## reaction Ta(N(CH3)2)3(NH3)* → Ta(N(CH3)2)3* + NH3* on N-terminated ε-TaN(10-11)
harmonic transition-state theory on RPBE//rev-vdW-DF2 results
log10 of the forward rate coefficient in s⁻¹ at 200 °C: 11.1
log10 of the forward rate coefficient in s⁻¹ at 300 °C: 11.6
log10 of the forward rate coefficient in s⁻¹ at 400 °C: 12.0
log₁₀(k_−1/s⁻¹), reverse step, per site with θ = 1 for each reacting adsorbate, T = 300 °C: -1.7

## reaction SiC* → C* + Si* on Si-terminated Mo3Si(110)
harmonic transition-state theory on r2SCAN+rVV10//rev-vdW-DF2 results
remark: the same calculation in rev-vdW-DF2 missed its lab check on barriers
log10 of the forward rate coefficient in s⁻¹ at 200 °C: 2.9
log10 of the forward rate coefficient in s⁻¹ at 300 °C: 4.6
log10 of the forward rate coefficient in s⁻¹ at 400 °C: 5.9
log₁₀(k_−1/s⁻¹), reverse step, per site with θ = 1 for each reacting adsorbate, T = 300 °C: 8.4